Calculated properties

formula, symmetry, theory, result
Zn3Cu4MgLa2, "P-4m2, #115", DFT (r2SCAN), mean Bader charge (La) 1.47 e; mean Bader charge (Mg) 1.41 e; mean Bader charge (Cu) -0.81 e; mean Bader charge (Zn) -0.37 e
FeAgRb2Cl6, "Fm-3m, #225", hybrid DFT (HSE06), calculated band gap 2.05 eV
Zn7IrCa2, "P-4m2, #115", DFT (r2SCAN), resistivity times mean free path along worst axis 51.5 ×10⁻¹⁶ Ω m²
Cs2RuF6, I4/mmm, DFT (r2SCAN), volume 20.5 Å³/atom
PtSe2 (platinum diselenide), "R-3m, #166", r²SCAN+rVV10, mean Bader charge (Pt) 0.18 e; mean Bader charge (Se) -0.09 e
AuTeO4, "C2/m, #12", r²SCAN shifted to the HSE06 gap, refractive index at 589 nm (at 21° from c) 2.08; refractive index at 589 nm (at 61° from a) 2.34; refractive index at 589 nm (along b) 2.56
WRuB4, P-6m2, DFT (r2SCAN), field gradient Vzz (W) -26.1 ×10²¹ V/m²; field gradient's asymmetry (W) 0.00; field gradient Vzz (Ru) -10.2 ×10²¹ V/m²; field gradient's asymmetry (Ru) 0.00; quadrupole coupling size (Ru) 113 MHz; highest NQR line (Ru) 33.9 MHz
CdYKTe3, "Cmcm, #63", r²SCAN+rVV10, "electrons per atom (filled shells, K 3p) 6.0; band centre from the valence band top (filled shells, K 3p) -14.02 eV; electrons per atom (filled shells, Y 4d) 1.9; electrons per atom (filled shells, Cd 4d) 10; band centre from the valence band top (filled shells, Cd 4d) -8.58 eV; electrons per atom (filled shells, Te 5s) 1.8"
Al3Au4MgSr2, "P-4m2, #115", DFT (r2SCAN), interband ε2 (0.5 eV) 111; interband ε2 (0.75 eV) 48; interband ε2 (1 eV) 35; interband ε2 (1.25 eV) 28; interband ε2 (1.5 eV) 27; interband ε2 (2 eV) 14
Pd8Si2Se, C2/m, DFT (r2SCAN), permittivity at 633 nm (ε1) -3.5; permittivity at 633 nm (ε2) 19
orthorhombic yttrium molybdate, "Pbcn, #60", DFT (r2SCAN), calculated least direct gap 4.47 eV
Mg3CaO4, "Pmmm, #47", DFT (r2SCAN), elastic constant (C44) 118 GPa; elastic constant (C55) 93.9 GPa; elastic constant (C66) 119 GPa
BaMgAu2Al, I-4m2, DFT (r2SCAN), elastic constant (C11) 71.2 GPa; elastic constant (C12) 55.9 GPa; elastic constant (C13) 43.2 GPa; elastic constant (C33) 59.9 GPa; elastic constant (C44) 27.8 GPa; elastic constant (C66) 11.9 GPa
SnK2GeCl6, "R3, #146", r²SCAN+rVV10, volume 31.3 Å³/atom
Rh4InSe8, "F-43m, #216", DFT (r2SCAN), shear modulus 12.7 GPa; Young's modulus 35.8 GPa; Poisson ratio 0.41; density 6.45 g/cm³; hydrostatic bulk modulus 64.9 GPa; universal anisotropy index 0.17
Ni3Mo2O11Se, "P-1, #2", r²SCAN+U, Curie Weiss temperature 10 K
Tb4OsCl4, C2/c, r²SCAN+rVV10, nearest neighbours (Tb–Cl) 2.81 Å; nearest neighbours (Tb–Os) 2.87 Å
AlMn4Ta, "F-43m, #216", DFT (r2SCAN), reflectance (450 nm) 58 %; reflectance (550 nm) 60 %; reflectance (633 nm) 62 %; reflectance (650 nm) 63 %
Li2Rb2P2S6, "C2/m, #12", r²SCAN+rVV10, mean Bader basin volume (Rb) 28.6 Å³; mean Bader basin volume (Li) 3.9 Å³; mean Bader basin volume (P) 11.2 Å³; mean Bader basin volume (S) 35.2 Å³
Hf2ScYN4, "Imma, #74", DFT (r2SCAN), "electrons per atom (filled shells, Y 4d) 1.7; band centre from the Fermi level (filled shells, Y 4d) -4.27 eV; electrons per atom (filled shells, Sc 3d) 1.5; band centre from the Fermi level (filled shells, Sc 3d) -3.79 eV; electrons per atom (filled shells, Hf 5d) 2.2; band centre from the Fermi level (filled shells, Hf 5d) -4.69 eV"
Y4Pd2O, P21/m, DFT (r2SCAN), "electrons per atom (filled shells, Y 4d) 1.8; band centre from the Fermi level (filled shells, Y 4d) -2.16 eV; electrons per atom (filled shells, Pd 4d) 9.3; band centre from the Fermi level (filled shells, Pd 4d) -3.47 eV; electrons per atom (filled shells, O 2p) 4.8; band centre from the Fermi level (filled shells, O 2p) -5.82 eV"
Sn3RhLa, "P2/m, #10", DFT (r2SCAN), states at the Fermi level per eV per atom of its element (La 5d) 0.68; states at the Fermi level per eV per atom of its element (La 4f) 0.075; states at the Fermi level per eV per atom of its element (Rh 4d) 0.57; states at the Fermi level per eV per atom of its element (Sn 5s) 0.030; states at the Fermi level per eV per atom of its element (Sn 5p) 0.30
Au4Mg4Ba3, "Immm, #71", DFT (r2SCAN), elastic constant (C11) 66.5 GPa; elastic constant (C12) 40.9 GPa; elastic constant (C13) 28.8 GPa; elastic constant (C22) 59.1 GPa; elastic constant (C23) 23.2 GPa; elastic constant (C33) 66.9 GPa
WIn2NaF8, "C2/m, #12", r²SCAN+U, field gradient Vzz (Na) 1.64 ×10²¹ V/m²; field gradient's asymmetry (Na) 0.27; quadrupole coupling size (Na) 4.11 MHz; highest NQR line (Na) 2.08 MHz; field gradient Vzz (In) -16.3 ×10²¹ V/m²; field gradient's asymmetry (In) 0.10